Mg3K2Br8 (C2/m, no. 12) by r²SCAN+rVV10 => m*h,b 2.5 mₑ, hole mass parallel to the c-axis 4.8 mₑ, hole effective mass along a* 43 mₑ
CaBr2·2H2O (C2/m, no. 12) by r²SCAN+rVV10 => effective mass of holes at 13° to the a-axis 0.55 mₑ, hole effective mass at 13° from the normal to the ab plane 2.8 mₑ
BaVAs2O8 (C2/m, no. 12) by r²SCAN+U => m*h,b 3.5 mₑ, out-of-plane hole effective mass (⊥ ab) 4.6 mₑ, hole effective mass along the a axis 10 mₑ
C5H16ClN2O4PPd (P-1, no. 2) by r²SCAN+rVV10 => m*h (23° off [110]) 6.4 mₑ, m*h (17° off [1−10]) 17 mₑ